{"formula": "reaction Rh(acac)(cod)* → Rh(CH3C(O)CHC(CH2)O)(cod)* + H* on Rh(211) precovered with 5.6 CH3 per nm²", "case": "1.78 nm² cell, acac: acetylacetonate, cod: 1,5-cyclooctadiene", "xc": "optB88-vdW//rev-vdW-DF2", "remark": "the same calculation in rev-vdW-DF2 missed its lab check on clean surfaces' barriers", "E_a from the adsorbed reactant [eV]": 0.96, "transition-state energy referenced to the vapor-phase reactant [eV]": -0.15}
{"formula": "CH3CH2OH* dissociation to CH2CH2OH* and H* on the PhEt-covered Mo(110) surface (1.7 PhEt/nm²)", "case": "1.75 nm² cell, PhEt: ethylbenzene", "xc": "optB88-vdW//rev-vdW-DF2", "remark": "the same calculation in rev-vdW-DF2 missed its lab check on clean surfaces' barriers; the search may have missed a lower arrangement of the layer", "E_a from the adsorbed reactant [eV]": 0.78, "activation energy of the reverse reaction from the separately adsorbed products [eV]": 1.17}